ωB97M-V/SMD//B3LYP-D4 predicts that the transition state in the aqueous oxidation of the Ge-Si bond of GeH3-SiH3 (a cluster model of SiGe) by peracetic acid (3 further explicit waters, etchant at 1 mol/L, one-step oxidation; at this point: Ge-O forms, Si-O forms, Ge-Si breaks, O-O breaks and H transfer) has a Ge-Si WBO (bond to leaving group) of 0.76, a q_IAO(central Ge) of 0.17 e, a leaving Si atom charge (IAO) of 0.65 e and a bond order (Wiberg) of the nascent Ge–O bond of 0.15.
ωB97M-V/SMD//B3LYP-D4 gives the first intermediate in the aqueous cleavage of the Ge-Si bond of GeH(GeH3)(SiH3)-SiH3 (a cluster model of SiGe) by F⁻ (3 further explicit waters, etchant at 1 mol/L, direct path with no adduct; at this point: with the bond broken and a new group on the center) a Ge-Si WBO (bond to leaving group) of 0.07, a q_IAO(central Ge) of 0.51 e, a leaving Si atom charge (IAO) of -0.23 e and a Ge–F Wiberg index for the newly created bond of 0.49.
ωB97M-V/SMD//B3LYP-D4 gives the second transition state of water attack on the SiGe model cluster Ge(SiH3)(OH)2-SiH3 in aqueous solution (Ge–Si cleavage pathway) (3 further explicit waters, in pure water, associative path; at this point: Ge-Si breaks) a Ge-Si WBO (bond to leaving group) of 0.17, a q_IAO(central Ge) of 1.26 e and a leaving Si atom charge (IAO) of -0.26 e.
ωB97M-V/SMD//B3LYP-D4 predicts that the first intermediate (INT1) of the GeH(OH)2-SiH3 + OH⁻ reaction in water (Ge–Si bond cleavage, cluster model of SiGe) (3 further explicit waters, etchant at 1 mol/L, associative path; at this point: adduct) has a Ge-Si WBO (bond to leaving group) of 0.93, a q_IAO(central Ge) of 0.99 e and a leaving Si atom charge (IAO) of 0.38 e.
ωB97M-V/SMD//B3LYP-D4 predicts that TS1 for Ge-Si hydrolysis of Ge(OH)2F-SiH3 (SiGe cluster model) in water (3 further explicit waters, in pure water, associative path; at this point: Ge-O forms and 2 H transfers) has a Ge-Si WBO (bond to leaving group) of 0.90, a q_IAO(central Ge) of 1.35 e, a leaving Si atom charge (IAO) of 0.40 e and a bond order (Wiberg) of the nascent Ge–O bond of 0.49.
ωB97M-V/SMD//B3LYP-D4 predicts that the fourth transition state in the aqueous oxidation of the Ge-Si bond of Ge(SiH3)(OH)2-SiH3 (a cluster model of SiGe) by HO2⁻ (2 further explicit waters, etchant at 1 mol/L, multistep oxidation; at this point: Ge-O forms and O-O breaks) has a Ge-Si WBO (bond to leaving group) of 0.37, a q_IAO(central Ge) of 0.60 e, a leaving Si atom charge (IAO) of 0.84 e and a bond order (Wiberg) of the nascent Ge–O bond of 0.15.
ωB97M-V/SMD//B3LYP-D4 predicts that the transition state in the aqueous cleavage of the Ge-Si bond of GeH-Si at a corner of a ten-atom cage cut from silicon and capped with H, as on a (111) face, with Si elsewhere (a cluster model of SiGe) by HF2⁻ (3 further explicit waters, etchant at 1 mol/L, direct path with no adduct; at this point: Ge-F forms, Ge-Si breaks and H transfer) has a Ge-Si WBO (bond to leaving group) of 0.08, a q_IAO(central Ge) of 0.50 e, a leaving Si atom charge (IAO) of -0.18 e and a bond order (Wiberg) of the nascent Ge–F bond of 0.52.
ωB97M-V/SMD//B3LYP-D4 predicts that the third transition state in the aqueous oxidation of the Ge-Si bond of Ge(OH)2F-SiH3 (a cluster model of SiGe) by HO2⁻ (3 further explicit waters, etchant at 1 mol/L, multistep oxidation; at this point: Ge-Si breaks) has a Ge-Si WBO (bond to leaving group) of 0.63, a q_IAO(central Ge) of 1.14 e and a leaving Si atom charge (IAO) of 0.71 e.
ωB97M-V/SMD//B3LYP-D4 predicts that the first transition state in the aqueous oxidation of the Ge-Si bond of Ge(OH)3-SiH3 (a cluster model of SiGe) by peracetic acid (3 further explicit waters, etchant at 1 mol/L, multistep oxidation; at this point: Si-O forms and 2 H transfers) has a Ge-Si WBO (bond to leaving group) of 0.87, a q_IAO(central Ge) of 1.27 e and a leaving Si atom charge (IAO) of 0.53 e.
ωB97M-V/SMD//B3LYP-D4 predicts that the first transition state in the aqueous cleavage of the Ge-Si bond of Ge(OSiH3)2(SiH3)-SiH3 (a cluster model of SiGe under its native oxide) by water (3 further explicit waters, in pure water, direct path with no adduct; at this point: Ge-O forms, Ge-Si breaks and H transfer) has a Ge-Si WBO (bond to leaving group) of 0.11, a q_IAO(central Ge) of 1.27 e, a leaving Si atom charge (IAO) of -0.26 e and a bond order (Wiberg) of the nascent Ge–O bond of 0.71.
ωB97M-V/SMD//B3LYP-D4 gives TS1 for Ge-Si hydrolysis of Ge(OH)3-SiH3 (SiGe cluster model) in water (3 further explicit waters, in pure water, associative path; at this point: Ge-O forms and 2 H transfers) a Ge-Si WBO (bond to leaving group) of 0.90, a q_IAO(central Ge) of 1.31 e, a leaving Si atom charge (IAO) of 0.38 e and a bond order (Wiberg) of the nascent Ge–O bond of 0.47.
ωB97M-V/SMD//B3LYP-D4 gives the first intermediate in the aqueous cleavage of the Ge-Si bond of Ge(OSiH3)3-SiH3 (a cluster model of SiGe under its native oxide) by OH⁻ (3 further explicit waters, etchant at 1 mol/L, associative path; at this point: adduct) a Ge-Si WBO (bond to leaving group) of 0.90, a q_IAO(central Ge) of 1.29 e and a leaving Si atom charge (IAO) of 0.39 e.
ωB97M-V/SMD//B3LYP-D4 predicts that the transition state in the aqueous oxidation of the Ge-Si bond of GeH2(SiH3)-SiH3 (a cluster model of SiGe) by peracetic acid with HF (3 further explicit waters, etchant at 1 mol/L, its parts already together, one-step oxidation; at this point: Ge-O forms, Si-O forms, Ge-Si breaks, O-O breaks and 2 H transfers) has a Ge-Si WBO (bond to leaving group) of 0.75, a q_IAO(central Ge) of 0.01 e, a leaving Si atom charge (IAO) of 0.65 e and a bond order (Wiberg) of the nascent Ge–O bond of 0.14.
ωB97M-V/SMD//B3LYP-D4 predicts that the second transition state in the aqueous oxidation of the Ge-Si bond of GeH2(OH)-SiH3 (a cluster model of SiGe) by HO2⁻ (3 further explicit waters, etchant at 1 mol/L, multistep oxidation; at this point: Ge-O forms, Ge-Si breaks and O-O breaks) has a Ge-Si WBO (bond to leaving group) of 0.56, a q_IAO(central Ge) of 0.46 e, a leaving Si atom charge (IAO) of 0.77 e and a bond order (Wiberg) of the nascent Ge–O bond of 0.15.
ωB97M-V/SMD//B3LYP-D4 gives the second transition state in the aqueous cleavage of the Ge-Si bond of Ge(SiH3)(OH)2-SiH3 (a cluster model of SiGe) by HF2⁻ with NH4⁺ (3 further explicit waters, etchant at 1 mol/L, its parts already together, associative path; at this point: Ge-Si breaks) a Ge-Si WBO (bond to leaving group) of 0.09, a q_IAO(central Ge) of 1.34 e and a leaving Si atom charge (IAO) of -0.27 e.
ωB97M-V/SMD//B3LYP-D4 predicts that the intermediate that forms when the F⁻ ion cleaves the Ge–Si bond of an aqueous Ge(SiH3)3-SiH3 cluster representing SiGe (3 further explicit waters, etchant at 1 mol/L, direct path with no adduct; at this point: with the bond broken and a new group on the center) has a Ge-Si WBO (bond to leaving group) of 0.06, a q_IAO(central Ge) of 0.30 e, a leaving Si atom charge (IAO) of -0.23 e and a Ge–F Wiberg index for the newly created bond of 0.48.
ωB97M-V/SMD//B3LYP-D4 predicts that the second transition state in the aqueous oxidation of the Ge-Si bond of Ge(SiH3)(OH)2-SiH3 (a cluster model of SiGe) by H2O2 with HF (3 further explicit waters, etchant at 1 mol/L, its parts already together, multistep oxidation; at this point: Si-F forms and Ge-F breaks) has a Ge-Si WBO (bond to leaving group) of 0.94, a q_IAO(central Ge) of 0.82 e and a leaving Si atom charge (IAO) of 0.53 e.
ωB97M-V/SMD//B3LYP-D4 gives the first transition state in the aqueous cleavage of the Ge-Si bond of GeH2(SiH3)-SiH3 (a cluster model of SiGe) by F⁻ (3 further explicit waters, etchant at 1 mol/L, direct path with no adduct; at this point: Ge-F forms, Ge-O forms and Ge-Si breaks) a Ge-Si WBO (bond to leaving group) of 0.03, a q_IAO(central Ge) of 0.70 e and a leaving Si atom charge (IAO) of -0.27 e.
ωB97M-V/SMD//B3LYP-D4 gives the first transition state in the aqueous oxidation of the Ge-Si bond of GeH(SiH3)(OH)-SiH3 (a cluster model of SiGe) by H2O2 (3 further explicit waters, etchant at 1 mol/L, multistep oxidation; at this point: Si-O forms and 2 H transfers) a Ge-Si WBO (bond to leaving group) of 0.93, a q_IAO(central Ge) of 0.42 e and a leaving Si atom charge (IAO) of 0.51 e.
ωB97M-V/SMD//B3LYP-D4 gives the transition state in the aqueous oxidation of the Ge-Si bond of GeH(SiH3)2-SiH3 (a cluster model of SiGe) by H2O2 (3 further explicit waters, etchant at 1 mol/L, one-step oxidation; at this point: Ge-O forms, Si-O forms, Ge-Si breaks, O-O breaks and 4 H transfers) a Ge-Si WBO (bond to leaving group) of 0.61, a q_IAO(central Ge) of -0.21 e, a leaving Si atom charge (IAO) of 0.74 e and a bond order (Wiberg) of the nascent Ge–O bond of 0.12.
ωB97M-V/SMD//B3LYP-D4 gives the intermediate in the aqueous oxidation of the Ge-Si bond of GeH3-SiH3 (a cluster model of SiGe) by HO2⁻ (3 further explicit waters, etchant at 1 mol/L, multistep oxidation; at this point: with the bond whole) a Ge-Si WBO (bond to leaving group) of 0.72, a q_IAO(central Ge) of -0.02 e and a leaving Si atom charge (IAO) of 0.71 e.
ωB97M-V/SMD//B3LYP-D4 predicts that the first transition state in the aqueous oxidation of the Ge-Si bond of Ge(GeH3)2(OH)-SiH3 (a cluster model of SiGe) by HO2⁻ (3 further explicit waters, etchant at 1 mol/L, multistep oxidation; at this point: Si-O forms) has a Ge-Si WBO (bond to leaving group) of 0.96, a q_IAO(central Ge) of 0.41 e and a leaving Si atom charge (IAO) of 0.44 e.
ωB97M-V/SMD//B3LYP-D4 gives the transition state in the aqueous cleavage of the Ge-Si bond of GeH(SiH3)(OH)-SiH3 (a cluster model of SiGe) by HF2⁻ (3 further explicit waters, etchant at 1 mol/L, direct path with no adduct; at this point: Ge-F forms, Ge-Si breaks and H transfer) a Ge-Si WBO (bond to leaving group) of 0.22, a q_IAO(central Ge) of 0.97 e, a leaving Si atom charge (IAO) of -0.08 e and a bond order (Wiberg) of the nascent Ge–F bond of 0.51.
ωB97M-V/SMD//B3LYP-D4 gives the first intermediate in the aqueous cleavage of the Ge-Si bond of Ge(SiH3)(OH)2-SiH3 (a cluster model of SiGe) by water (helped by F⁻) (3 further explicit waters, etchant at 1 mol/L, associative path; at this point: adduct) a Ge-Si WBO (bond to leaving group) of 0.93, a q_IAO(central Ge) of 0.87 e and a leaving Si atom charge (IAO) of 0.38 e.
ωB97M-V/SMD//B3LYP-D4 gives the first transition state in the aqueous oxidation of the Ge-Si bond of Ge(GeH3)2(OH)-SiH3 (a cluster model of SiGe) by peracetic acid (3 further explicit waters, etchant at 1 mol/L, multistep oxidation; at this point: Si-O forms) (remark: the vibrations don't confirm a saddle) a Ge-Si WBO (bond to leaving group) of 0.95, a q_IAO(central Ge) of 0.35 e and a leaving Si atom charge (IAO) of 0.50 e.
ωB97M-V/SMD//B3LYP-D4 gives the second transition state in the aqueous oxidation of the Ge-Si bond of Ge(SiH3)2(OH)-SiH3 (a cluster model of SiGe) by peracetic acid (3 further explicit waters, etchant at 1 mol/L, multistep oxidation; at this point: Ge-O forms, Ge-Si breaks and O-O breaks) a Ge-Si WBO (bond to leaving group) of 0.71, a q_IAO(central Ge) of 0.19 e, a leaving Si atom charge (IAO) of 0.71 e and a bond order (Wiberg) of the nascent Ge–O bond of 0.14.
ωB97M-V/SMD//B3LYP-D4 gives the first transition state for cleavage of the Ge–Si bond in the SiGe cluster model GeH2(OH)-SiH3 by HF2⁻ in aqueous solution (3 further explicit waters, etchant at 1 mol/L, direct path with no adduct; at this point: Ge-F forms and Ge-Si breaks) a Ge-Si WBO (bond to leaving group) of 0.18, a q_IAO(central Ge) of 1.18 e, a leaving Si atom charge (IAO) of -0.26 e and a bond order (Wiberg) of the nascent Ge–F bond of 0.54.
ωB97M-V/SMD//B3LYP-D4 predicts that the second transition state in the aqueous cleavage of the Ge-Si bond of GeH(OH)2-SiH3 (a cluster model of SiGe) by F⁻ (3 further explicit waters, etchant at 1 mol/L, associative path; at this point: Ge-Si breaks) has a Ge-Si WBO (bond to leaving group) of 0.14, a q_IAO(central Ge) of 1.49 e and a leaving Si atom charge (IAO) of -0.28 e.
ωB97M-V/SMD//B3LYP-D4 predicts that the first transition state in the aqueous oxidation of the Ge-Si bond of GeH(OH)2-SiH3 (a cluster model of SiGe) by HO2⁻ (3 further explicit waters, etchant at 1 mol/L, multistep oxidation; at this point: Si-O forms) has a Ge-Si WBO (bond to leaving group) of 0.92, a q_IAO(central Ge) of 0.99 e and a leaving Si atom charge (IAO) of 0.43 e.
ωB97M-V/SMD//B3LYP-D4 predicts that the second activated complex formed as HF splits the germanium–silicon bond of GeF3-SiH3 (a cluster mimicking SiGe) in aqueous solution (3 further explicit waters, etchant at 1 mol/L, associative path; at this point: Ge-O forms, Ge-Si breaks and H transfer) has a Ge-Si WBO (bond to leaving group) of 0.42, a q_IAO(central Ge) of 1.67 e, a leaving Si atom charge (IAO) of 0.42 e and a bond order (Wiberg) of the nascent Ge–O bond of 0.38.
ωB97M-V/SMD//B3LYP-D4 gives the second intermediate in the cleavage of the Ge–Si bond of the SiGe cluster model GeHF2-SiH3 by HF2⁻ in aqueous solution (3 further explicit waters, etchant at 1 mol/L, associative path; at this point: adduct) a Ge-Si WBO (bond to leaving group) of 0.91, a q_IAO(central Ge) of 1.15 e and a leaving Si atom charge (IAO) of 0.38 e.
ωB97M-V/SMD//B3LYP-D4 predicts that the first transition state in the aqueous oxidation of the Ge-Si bond of Ge(OSiH3)(SiH3)2-SiH3 (a cluster model of SiGe under its native oxide) by H2O2 (3 further explicit waters, etchant at 1 mol/L, multistep oxidation; at this point: Si-O forms and H transfer) has a Ge-Si WBO (bond to leaving group) of 0.74, a q_IAO(central Ge) of 0.19 e and a leaving Si atom charge (IAO) of 0.65 e.